First-principles data

When Ni4AgIn [F-43m] is calculated with r2SCAN meta-GGA, the interband part of Im ε(ω) at a photon energy of 3 eV is 7.6 and the interband part of Im ε(ω) at a photon energy of 5 eV is 4.6. We ran r2SCAN meta-GGA on rhombohedral SrPdCuAl [R3m] and found that its interband part of Im ε(ω) at a photon energy of 0.5 eV is 31, its interband part of Im ε(ω) at a photon energy of 0.75 eV is 15, its interband part of Im ε(ω) at a photon energy of 1 eV is 10, its interband part of Im ε(ω) at a photon energy of 1.25 eV is 14, its interband part of Im ε(ω) at a photon energy of 1.5 eV is 7.1 and its interband part of Im ε(ω) at a photon energy of 2 eV is 4.4. When trigonal Np2AsON [P3m1] is calculated with r2SCAN meta-GGA, the interband part of Im ε(ω) at a photon energy of 0.5 eV is 6.9, the interband part of Im ε(ω) at a photon energy of 0.75 eV is 14, the interband part of Im ε(ω) at a photon energy of 1 eV is 13, the interband part of Im ε(ω) at a photon energy of 1.25 eV is 14, the interband part of Im ε(ω) at a photon energy of 1.5 eV is 13 and the interband part of Im ε(ω) at a photon energy of 2 eV is 16. When orthorhombic Hf3Ni2Ge3 [Cmcm] is calculated with r2SCAN meta-GGA, the interband part of Im ε(ω) at a photon energy of 3 eV is 13 and the interband part of Im ε(ω) at a photon energy of 5 eV is 11. When orthorhombic BaInAs [Pnma] is calculated with r²SCAN+rVV10, the interband part of Im ε(ω) at a photon energy of 0.5 eV is 14, the interband part of Im ε(ω) at a photon energy of 0.75 eV is 7.0, the interband part of Im ε(ω) at a photon energy of 1 eV is 6.1, the interband part of Im ε(ω) at a photon energy of 1.25 eV is 4.8, the interband part of Im ε(ω) at a photon energy of 1.5 eV is 5.6 and the interband part of Im ε(ω) at a photon energy of 2 eV is 15. We ran r2SCAN meta-GGA on monoclinic Cu3Te2S2 [C2/m] and found that its interband part of Im ε(ω) at a photon energy of 3 eV is 5.0 and its interband part of Im ε(ω) at a photon energy of 5 eV is 9.9. When Mg2Co5SiB2 [P4/mbm] is calculated with r2SCAN meta-GGA, the interband part of Im ε(ω) at a photon energy of 3 eV is 10 and the interband part of Im ε(ω) at a photon energy of 5 eV is 7.5. We ran r2SCAN meta-GGA on IrInGa2 [Cmcm] and found that its interband part of Im ε(ω) at a photon energy of 0.5 eV is 31, its interband part of Im ε(ω) at a photon energy of 0.75 eV is 35, its interband part of Im ε(ω) at a photon energy of 1 eV is 39, its interband part of Im ε(ω) at a photon energy of 1.25 eV is 25, its interband part of Im ε(ω) at a photon energy of 1.5 eV is 20 and its interband part of Im ε(ω) at a photon energy of 2 eV is 21. We ran r2SCAN meta-GGA on tetragonal URuSb2 [P4/nmm] and found that its interband part of Im ε(ω) at a photon energy of 3 eV is 14 and its interband part of Im ε(ω) at a photon energy of 5 eV is 10. When CaAu2Ga2 [I4/mmm] is calculated with r2SCAN meta-GGA, the interband part of Im ε(ω) at a photon energy of 3 eV is 5.4 and the interband part of Im ε(ω) at a photon energy of 5 eV is 7.6. When cubic Sc6Ag2CO [Fm-3m] is calculated with r2SCAN meta-GGA, the interband part of Im ε(ω) at a photon energy of 3 eV is 11 and the interband part of Im ε(ω) at a photon energy of 5 eV is 6.4. When tetragonal Ca2PtCu3Sn4 [P-4m2] is calculated with r2SCAN meta-GGA, the interband part of Im ε(ω) at a photon energy of 0.5 eV is 63, the interband part of Im ε(ω) at a photon energy of 0.75 eV is 45, the interband part of Im ε(ω) at a photon energy of 1 eV is 24, the interband part of Im ε(ω) at a photon energy of 1.25 eV is 28, the interband part of Im ε(ω) at a photon energy of 1.5 eV is 19 and the interband part of Im ε(ω) at a photon energy of 2 eV is 9.2. When tetragonal ordered Mg2.5Zn0.5Au2 [P4/mmm] is calculated with r2SCAN meta-GGA, the interband part of Im ε(ω) at a photon energy of 3 eV is 2.7 and the interband part of Im ε(ω) at a photon energy of 5 eV is 2.7. When HfZrRhZn [P4mm] is calculated with r2SCAN meta-GGA, the interband part of Im ε(ω) at a photon energy of 0.5 eV is 69, the interband part of Im ε(ω) at a photon energy of 0.75 eV is 44, the interband part of Im ε(ω) at a photon energy of 1 eV is 31, the interband part of Im ε(ω) at a photon energy of 1.25 eV is 31, the interband part of Im ε(ω) at a photon energy of 1.5 eV is 24 and the interband part of Im ε(ω) at a photon energy of 2 eV is 21. When hexagonal ZrZnSi [P-6m2] is calculated with r2SCAN meta-GGA, the interband part of Im ε(ω) at a photon energy of 3 eV is 19 and the interband part of Im ε(ω) at a photon energy of 5 eV is 14. We ran r2SCAN meta-GGA on orthorhombic MoPt2 [Immm] and found that its interband part of Im ε(ω) at a photon energy of 0.5 eV is 33, its interband part of Im ε(ω) at a photon energy of 0.75 eV is 38, its interband part of Im ε(ω) at a photon energy of 1 eV is 50, its interband part of Im ε(ω) at a photon energy of 1.25 eV is 44, its interband part of Im ε(ω) at a photon energy of 1.5 eV is 33 and its interband part of Im ε(ω) at a photon energy of 2 eV is 39. When trigonal Sc2CuAgSn2 [P3m1] is calculated with r2SCAN meta-GGA, the interband part of Im ε(ω) at a photon energy of 0.5 eV is 3.0, the interband part of Im ε(ω) at a photon energy of 0.75 eV is 15, the interband part of Im ε(ω) at a photon energy of 1 eV is 20, the interband part of Im ε(ω) at a photon energy of 1.25 eV is 16, the interband part of Im ε(ω) at a photon energy of 1.5 eV is 21 and the interband part of Im ε(ω) at a photon energy of 2 eV is 28. When orthorhombic Mg2AgIn2 [Amm2] is calculated with r2SCAN meta-GGA, the interband part of Im ε(ω) at a photon energy of 0.5 eV is 83, the interband part of Im ε(ω) at a photon energy of 0.75 eV is 45, the interband part of Im ε(ω) at a photon energy of 1 eV is 40, the interband part of Im ε(ω) at a photon energy of 1.25 eV is 29, the interband part of Im ε(ω) at a photon energy of 1.5 eV is 29 and the interband part of Im ε(ω) at a photon energy of 2 eV is 24. When hexagonal Y2C [P63/mmc] is calculated with r2SCAN meta-GGA, the interband part of Im ε(ω) at a photon energy of 3 eV is 8.2 and the interband part of Im ε(ω) at a photon energy of 5 eV is 5.5. We ran r2SCAN meta-GGA on tetragonal TiNiPt2 [P4/mmm] and found that its interband part of Im ε(ω) at a photon energy of 3 eV is 29 and its interband part of Im ε(ω) at a photon energy of 5 eV is 7.5. When tetragonal Y2MgPd3Al4 [P-4m2] is calculated with r2SCAN meta-GGA, the interband part of Im ε(ω) at a photon energy of 0.5 eV is 92, the interband part of Im ε(ω) at a photon energy of 0.75 eV is 49, the interband part of Im ε(ω) at a photon energy of 1 eV is 28, the interband part of Im ε(ω) at a photon energy of 1.25 eV is 22, the interband part of Im ε(ω) at a photon energy of 1.5 eV is 14 and the interband part of Im ε(ω) at a photon energy of 2 eV is 7.8. We ran r2SCAN meta-GGA on tetragonal Y2PdIn8 [P4/mmm] and found that its interband part of Im ε(ω) at a photon energy of 0.5 eV is 67, its interband part of Im ε(ω) at a photon energy of 0.75 eV is 53, its interband part of Im ε(ω) at a photon energy of 1 eV is 42, its interband part of Im ε(ω) at a photon energy of 1.25 eV is 37, its interband part of Im ε(ω) at a photon energy of 1.5 eV is 33 and its interband part of Im ε(ω) at a photon energy of 2 eV is 28. When orthorhombic Ca3Mg4Pt4 [Immm] is calculated with r2SCAN meta-GGA, the interband part of Im ε(ω) at a photon energy of 0.5 eV is 88, the interband part of Im ε(ω) at a photon energy of 0.75 eV is 37, the interband part of Im ε(ω) at a photon energy of 1 eV is 30, the interband part of Im ε(ω) at a photon energy of 1.25 eV is 29, the interband part of Im ε(ω) at a photon energy of 1.5 eV is 24 and the interband part of Im ε(ω) at a photon energy of 2 eV is 14. We ran r2SCAN meta-GGA on monoclinic Pt3InGa2 [P21/m] and found that its interband part of Im ε(ω) at a photon energy of 3 eV is 14 and its interband part of Im ε(ω) at a photon energy of 5 eV is 8.2.